| Crystal | System | Method | Remark | Log10 of the desorption rate constant in s⁻¹ (200 °C) | Log10 of the desorption rate constant in s⁻¹ (300 °C) | Log10 of the desorption rate constant in s⁻¹ (400 °C) |
|---|---|---|---|---|---|---|
| HBr adsorbed on Si-terminated tetragonal MoSi2(112) | - | detailed balance with unit sticking on optB88-vdW//rev-vdW-DF2 | the same calculation in rev-vdW-DF2 missed its lab check on binding energies | 11.0 | 11.5 | 11.9 |
| CH2CCH2 adsorbed on Ir(111) | - | detailed balance with unit sticking on rev-vdW-DF2 | this method missed its lab check on binding energies | -9.6 | -4.8 | -1.5 |
| N₂H₄ adsorbate on Mo(111) | - | detailed balance with unit sticking on rev-vdW-DF2 | this method missed its lab check on binding energies | 1.8 | 4.4 | 6.2 |
| HCOOH adsorbed on Rh(211) | - | detailed balance with unit sticking on r2SCAN+rVV10//rev-vdW-DF2 | the same calculation in rev-vdW-DF2 missed its lab check on binding energies; the slab's lower magnetic state isn't used | 3.9 | 6.0 | 7.5 |
| cyclo-CH₂CH₂CH₂CH₂CH₂CH₂ adsorbed on Ni(111) | - | detailed balance with unit sticking on rev-vdW-DF2 | this method missed its lab check on binding energies | 9.0 | 10.1 | 10.8 |
| Si-terminated CoSi₂(111) slab with adsorbed cyclo[CH(CH₂CH₃)CH₂CH₂CH₂CH₂] | - | detailed balance with unit sticking on r2SCAN+rVV10//rev-vdW-DF2 | the same calculation in rev-vdW-DF2 missed its lab check on binding energies | 11.5 | 12.3 | 12.9 |
| CH₃Cl/TiSi(210) adsorption system (Si-terminated surface, crystal axes chosen so that b < c < a) | - | detailed balance with unit sticking on rev-vdW-DF2 | this method missed its lab check on binding energies | 8.2 | 9.4 | 10.1 |
| Al(N(CH₃)₂)2Cp/CoAl(110) (Al/Co termination) | - | detailed balance with unit sticking on rev-vdW-DF2 | this method missed its lab check on binding energies; the program warned about an electronic state | -15.0 | -8.7 | -4.2 |
| SiCl₃CH₃(ads) on NbSi₂(101̄2) with Si termination | - | detailed balance with unit sticking on r2SCAN+rVV10//rev-vdW-DF2 | the same calculation in rev-vdW-DF2 missed its lab check on binding energies | 12.1 | 12.7 | 13.1 |
| CH₃I(ads) on Al₃Ti(110) with Al termination | - | detailed balance with unit sticking on optB88-vdW//rev-vdW-DF2 | the same calculation in rev-vdW-DF2 missed its lab check on binding energies | 10.3 | 11.0 | 11.5 |
| cyclo-C(CH₂CH₃)CH₂CH₂CH₂CH₂CH adsorbed on Ru(0001) | - | detailed balance with unit sticking on optB88-vdW//rev-vdW-DF2 | the same calculation in rev-vdW-DF2 missed its lab check on binding energies | 2.3 | 5.0 | 6.9 |
| CH₃NC(CH₃)NCH₂/δ-Ni₂Si(100) (Ni-terminated, axes b < a < c) | - | detailed balance with unit sticking on RPBE//rev-vdW-DF2 | the same calculation in rev-vdW-DF2 missed its lab check on binding energies | 4.0 | 6.5 | 8.3 |
| CH₃CH(CH₃)CH₃/IrAl(110) with mixed Al/Ir termination | - | detailed balance with unit sticking on rev-vdW-DF2 | this method missed its lab check on binding energies | 10.6 | 11.4 | 11.9 |
| Al(N(CH₃)₂)(C₂H₅)₂ fragment on the aluminum-terminated Al₃Ta(110) surface | - | detailed balance with unit sticking on r2SCAN+rVV10//rev-vdW-DF2 | the same calculation in rev-vdW-DF2 missed its lab check on binding energies; some starts fell apart, so it may be short-lived | -4.3 | -0.1 | 2.9 |
| CO adsorbate on a Ni/Si-terminated NiSi(010) slab (bulk axes b < a < c) | - | detailed balance with unit sticking on optB88-vdW//rev-vdW-DF2 | the same calculation in rev-vdW-DF2 missed its lab check on binding energies | 3.5 | 5.5 | 7.0 |
| CH₃NH₂ adsorbed on C49 TiSi₂(021) with Si termination (a < c < b setting) | - | detailed balance with unit sticking on optB88-vdW//rev-vdW-DF2 | the same calculation in rev-vdW-DF2 missed its lab check on binding energies | 6.7 | 8.3 | 9.4 |
| SiI2 adsorbed on Si-terminated ZrSi2(021) (axes c < a < b) | - | detailed balance with unit sticking on RPBE//rev-vdW-DF2 | the same calculation in rev-vdW-DF2 missed its lab check on binding energies | 1.2 | 3.9 | 5.8 |
| AlH₃/RhAl(110) with mixed Al/Rh termination | - | detailed balance with unit sticking on rev-vdW-DF2 | this method missed its lab check on binding energies | -18.2 | -12.4 | -8.3 |
| PH3 adsorbed on Si-terminated MnP-type RhSi(011) (axes b < a < c) | - | detailed balance with unit sticking on rev-vdW-DF2 | this method missed its lab check on binding energies | 5.2 | 7.0 | 8.3 |
| Hdmap adsorbed on Si-terminated NiSi2(111) | Hdmap: 1-dimethylamino-2-propanol | detailed balance with unit sticking on rev-vdW-DF2 | this method missed its lab check on binding energies | 7.6 | 9.3 | 10.4 |
| cyclo[C(CH₂)CHCHCHCH](ads) on HfSi(210) (Si-terminated, axis convention b < c < a) | - | detailed balance with unit sticking on rev-vdW-DF2 | this method missed its lab check on binding energies | -7.2 | -2.7 | 0.4 |
| CH₂NH(ads) on Mo₃Si(110) with Si termination | - | detailed balance with unit sticking on optB88-vdW//rev-vdW-DF2 | the same calculation in rev-vdW-DF2 missed its lab check on binding energies | 1.1 | 4.0 | 6.0 |
| HBr adsorbate on an ε-TaN(101̄1) slab with N termination | - | detailed balance with unit sticking on rev-vdW-DF2 | this method missed its lab check on binding energies | 6.2 | 7.7 | 8.7 |
| C₂H₂ adsorbate on W(110) | - | detailed balance with unit sticking on rev-vdW-DF2 | this method missed its lab check on binding energies | -30.6 | -22.2 | -16.4 |
| surface-bound HCHO on (001)-oriented, Mo/N-terminated beta-phase Mo₂N | - | detailed balance with unit sticking on r2SCAN+rVV10//rev-vdW-DF2 | the same calculation in rev-vdW-DF2 missed its lab check on binding energies | -9.2 | -4.6 | -1.4 |
| AlBr₂I/Al₃Sc(111) with mixed Al/Sc termination | - | detailed balance with unit sticking on r2SCAN+rVV10//rev-vdW-DF2 | the same calculation in rev-vdW-DF2 missed its lab check on binding energies; some starts fell apart, so it may be short-lived | -6.9 | -2.8 | 0.1 |
| BCl₃ adsorbate on Cu(111) | - | detailed balance with unit sticking on r2SCAN+rVV10//rev-vdW-DF2 | the same calculation in rev-vdW-DF2 missed its lab check on binding energies | 7.8 | 9.2 | 10.1 |
| surface-bound P(CH₃)₃ on aluminum-terminated θ-CuAl₂(001) | - | detailed balance with unit sticking on RPBE//rev-vdW-DF2 | the same calculation in rev-vdW-DF2 missed its lab check on binding energies | 11.8 | 12.5 | 12.9 |
| cyclo[CH2CH2CH2CH2CHCH] adsorbed on Al-terminated RuAl(100) | - | detailed balance with unit sticking on r2SCAN+rVV10//rev-vdW-DF2 | the same calculation in rev-vdW-DF2 missed its lab check on binding energies | 10.3 | 11.6 | 12.4 |
| SiClI₃/CoSi(100) with mixed Co/Si termination | - | detailed balance with unit sticking on optB88-vdW//rev-vdW-DF2 | the same calculation in rev-vdW-DF2 missed its lab check on binding energies; an adsorbate has partly split | -13.2 | -7.9 | -4.3 |
| Al(CH₃)₂Br* on γ-TiAl(110) with Al termination | - | detailed balance with unit sticking on optB88-vdW//rev-vdW-DF2 | the same calculation in rev-vdW-DF2 missed its lab check on binding energies | 4.4 | 6.7 | 8.3 |
| CH₃CH₂CH₃(ads) on TaSi₂(101̄2) with Si termination | - | detailed balance with unit sticking on rev-vdW-DF2 | this method missed its lab check on binding energies | 11.8 | 12.3 | 12.5 |